Formula	Symmetry	Case	Method	Remark	Result
MnPd3	No. 139	-	r²SCAN with spin–orbit coupling	-	Mn orbital moment for magnetization along the c axis 0.014 Bohr magnetons; μ_orb of Mn (spins ∥ a) 0.016 Bohr magnetons
Cs3U2S7	No. 12	-	r²SCAN+rVV10	-	cell volume per atom 29.8 Å³ per atom
K3Ag2NiF9	No. 164	-	HSE	-	maximum magnitude of the atomic-sphere moment μ(Ni) 1.71 Bohr magnetons; maximum magnitude of the atomic-sphere moment μ(Ag) 0.61 Bohr magnetons; maximum magnitude of the atomic-sphere moment μ(F) 0.15 Bohr magnetons
Ti4O7	P-1	-	HSEsol	-	magnetic moment 0.09 μ_B/atom
chromium(III) sulfate (Cr2(SO4)3)	No. 148	at 600 K	r²SCAN+U	-	lattice thermal conductivity along the a axis within a single 100 nm grain 1.6 W m-1 K-1; lattice thermal conductivity along the b axis within a single 100 nm grain 1.6 W m-1 K-1; phonon thermal conductivity in the c direction inside one 100 nm grain 1.7 W m-1 K-1
C12H16CaK2N12O16	No. 12	O(N), site 4g at 0 0.15 0	r²SCAN+rVV10 with HSE06 band edges	-	(-/2-) level's depth below the conduction band minimum 0.14 eV
La2MgNi4Ga3	No. 115	-	r²SCAN	-	universal anisotropy index (5G_V/G_R + K_V/K_R − 6) 1.3
beta-MnTe2O5	-	-	r²SCAN with spin–orbit coupling	-	magnetic anisotropy energy density 0.15 MJ/m³
MoMnP	No. 62	-	r²SCAN	-	Néel point 391 K; T_MFA 525 K; paramagnetic Curie–Weiss temperature -133 K; energy width of the spin-wave spectrum 222 meV; maximum spin wave speed c_max 52 km s⁻¹
CaMg14Cu	Amm2	-	r²SCAN	-	average Bader charge of Mg 0.14 e
Ag2Mn2GeS6	No. 12	-	r²SCAN with spin–orbit coupling	-	manganese orbital moment m_orb for the [1 −0.03 −0.91] spin direction -0.002 Bohr magnetons; silver orbital moment m_orb for the [1 −0.29 1] spin direction 0.003 Bohr magnetons; manganese orbital moment m_orb for the [1 −0.29 1] spin direction 0.004 Bohr magnetons
LiAuSe	No. 70	-	r²SCAN	-	Au quadrupolar coupling constant C_Q (absolute value) 583 MHz; highest nuclear quadrupole resonance frequency of gold 293 MHz
ZrAs2	Pnma	electrons	r²SCAN with spin–orbit coupling	The undoped crystal's own electrons and holes change the coefficient by 10 μV/K or more up to 10²¹ per cm³ at 300 K, up to 10²¹ at 600 K and up to 10²¹ at 900 K, and the second set's often at heavier doping and lower temperature too. Those values hang on the overlap, and on giving electrons and holes the same relaxation time. r2SCAN can close a real gap. HSE06 gives these bands no gap	Seebeck coefficient at 900 K and a carrier concentration of 1e+18 cm⁻³ -11 μV K⁻¹
NaGaPo2	No. 140	-	r²SCAN+rVV10	-	Ga quadrupolar coupling constant C_Q (absolute value) 1.22 MHz; highest nuclear quadrupole resonance frequency of gallium 0.611 MHz
MnZrV2O6	No. 1	-	r²SCAN with spin–orbit coupling	-	magnetic anisotropy energy density 0.016 MJ/m³; magnetic anisotropy ΔE 0.0038 meV per magnetic atom
β-iron selenide	No. 129	-	HSE06+D3	D3 may have made this false; it relaxed far from the starting structure; in its own antiferromagnetic order	magnetic moment 0.00 μ_B/atom
C-type lanthanum oxide	-	holes	HSE06 with spin–orbit coupling	-	(PF/τ)_max (900 K) 7.7 ×10¹⁰ W/(m K² s)
Ge4Se3S	No. 31	holes	r²SCAN with spin–orbit coupling	The undoped crystal's own electrons and holes change the coefficient by 10 μV/K or more up to 10¹⁸ per cm³ at 900 K, and the second set's often at heavier doping and lower temperature too. Those values hang on the gap, and on giving electrons and holes the same relaxation time. r2SCAN usually makes a gap too narrow. HSE06 gives these bands a gap of 1.12 eV	(PF/τ)_max (900 K) 110 ×10¹⁰ W/(m K² s)
V5Fe4Ru	P4/mmm	-	r²SCAN with spin–orbit coupling	-	Ru orbital moment for magnetization along the c axis 0.015 Bohr magnetons; μ_orb of Ru (spins ∥ a) 0.018 Bohr magnetons
HgSn2Bi2	No. 12	-	r²SCAN+rVV10	-	electric field gradient V_zz at Hg -6.39 ×10²¹ V/m²; electric field gradient asymmetry η at the mercury nucleus 0.59; Hg quadrupolar coupling constant C_Q (absolute value) 59.8 MHz; highest nuclear quadrupole resonance frequency of mercury 31.6 MHz
lithium nitridoferrate(II) (Li4FeN2)	No. 2	-	r²SCAN	-	number of electrons in occupied 3d states per Fe atom 6.4; centroid of the occupied Fe 3d PDOS (E_VBM = 0) -2.85 eV; number of electrons in occupied 2p states per N atom 4.7; centroid of the occupied N 2p PDOS (E_VBM = 0) -2.48 eV
SmPt4In	F-43m	-	r²SCAN	-	electric field gradient V_zz at Pt -30.7 ×10²¹ V/m²; electric field gradient asymmetry η at the platinum nucleus 0.00
MoPt12In3	No. 123	-	r²SCAN	-	Curie temperature T_C 75 K; T_MFA 208 K; paramagnetic Curie–Weiss temperature 208 K
rubidium niobate (RbNbO3)	No. 99	Ti(Nb), in the growth that favours it most	r²SCAN with HSE06 band edges	-	defect formation energy E^f for a mid-gap Fermi level 0.43 eV
CrFe7Al4	No. 164	-	r²SCAN with spin–orbit coupling	-	μ_orb of Cr (spins ∥ a) -0.013 Bohr magnetons
BeGeAs2	No. 122	H(i)	DD-RSH-CAM	-	(+/-) level relative to the valence band maximum 0.94 eV; (+/-) level's depth below the conduction band minimum 0.35 eV
brannerite-type ZnV2O6	C2/m	Si on V's site, in the growth that favours it most	r²SCAN with HSE06 band edges	-	ΔE_f(q = +2) with the Fermi energy at the VBM 0.36 eV; ΔE_f(q = 0) with the Fermi energy at the VBM 2.63 eV; ΔE_f(q = -1) with the Fermi energy at the VBM 3.92 eV
P2S7	No. 2	-	r²SCAN with spin–orbit coupling	-	ratio of electrical conductivity to relaxation time along the highest-conductivity axis at 900 K without doping 3.6e-05 ×10¹⁸ per Ω m s; undoped σ/τ along the second-best conducting axis at 900 K 3.2e-05 ×10¹⁸ per Ω m s; undoped conductivity-to-relaxation-time ratio in the third most conductive principal direction at 900 K 4.3e-06 ×10¹⁸ per Ω m s
RhPt2Cu	No. 166	-	r²SCAN with spin–orbit coupling	-	magnetic anisotropy energy density 1.71 MJ/m³; magnetic anisotropy ΔE 0.60 meV per magnetic atom
La2Ti4O11	No. 15	mobile electrons	HSE06 with spin–orbit coupling	The electrons are so heavy that they may hop rather than move in bands, which the calculation assumes	Seebeck coefficient at 300 K and a carrier concentration of 1e+21 cm⁻³ -159 μV K⁻¹
Cs2AuHgCl	P4/nmm	-	r²SCAN+rVV10	-	Hg quadrupolar coupling constant C_Q (absolute value) 8.37 MHz; highest nuclear quadrupole resonance frequency of mercury 4.19 MHz
La2Te5	No. 63	-	r²SCAN+rVV10	-	visible transmittance T_vis at a film thickness of 10 nm 60 %